DFT results

- trigonal YScInN3 (space group P3m1), -3% biaxial strain in the (0001) plane: r2SCAN lattice constant a 3.240 Å, lattice constant c 8.147 Å, density 6.519 g/cm³, mean distance to the nearest neighbour 2.288 Å, shortest distance from Sc to its first shell of neighbours 2.240 Å, longest distance from Sc to its first shell of neighbours 2.287 Å
- tetragonal Hf4PtPd (space group P4/mmm): HSE06 (remark: without LO-TO splitting) highest zone-center phonon 176 cm⁻¹
- Be4Zn2S3Se3 (space group P3m1): r2SCAN formation energy -0.97 eV per atom
- tetragonal Mg2Zr2Cd (space group I4/mmm): MACE-MPA-0 (machine-learned potential) formation energy -0.04 eV per atom
- rhombohedral CdGeBr6 (space group R-3), on the lattice of CdSiBr6: PBEsol (remark: doubtful) mean electronic relative permittivity 7.050, long-wavelength refractive index (mean over directions) 2.655
- In3Ga2Al2As7 (space group I-4m2): PET-MAD-S 1.6+D3(BJ) (machine-learned potential) formation energy -0.44 eV per atom
- trigonal Al6P2As3Sb (space group P3m1): HSE06 electron effective mass 0.38 electron masses
- cubic Nb3Ru (space group Pm-3n): WC+SOC computed band gap 0.00 eV
- B4N3P (space group Pm): LDA computed band gap 0.95 eV
- tetragonal YHfNb2Ge2 (space group P4mm): PBEsol formation energy -0.65 eV per atom
- ZrSe5 (space group Cmcm), -0.8% uniaxial strain along [001]: r2SCAN+D3(BJ) lattice constant a 3.710 Å, lattice constant b 13.79 Å, lattice constant c 12.24 Å, density 5.152 g/cm³, mean distance to the nearest neighbour 2.543 Å, shortest distance from Zr to its first shell of neighbours 2.729 Å
- orthorhombic BeZnS2 (space group Pmn2_1): SG4 (remark: doubtful) hole mass (harmonic mean over directions) 0.714 m_e
- rhombohedral ordered Sr1.75Ca0.25P (space group R3m): r2SCAN+SOC volume 41.9 Å³ per atom
- Mg5SeTe4 (space group I-4m2): PBEsol electron effective mass 0.19 electron masses
- YTiInAl (space group P4mm), on the lattice of YScInAl: MS-B86bl density of states within about 0.2 eV of the Fermi level 0.568 states/eV per atom, mean Fermi velocity 3.491 10⁵ m/s, spin polarisation near the Fermi level 8.21 %, largest spin moment on one atom 1.125 μB
- Rb2SF4Cl2 (space group I4/m): HSE06 computed smallest direct gap 3.094 eV, hole mass (harmonic mean over directions) 2.198 m_e